Co3Si (space group I4/mmm, no. 139); MS-B86bl; electronic density of states near the Fermi level (within about 0.4 eV): 1.024 states/eV per atom; spin polarization near EF: -48.17 %; maximum site-projected spin moment: 1.461 Bohr magnetons
Ir8Te9S3 (space group P1); DFT-PBEsol; E_form: -0.1 eV per atom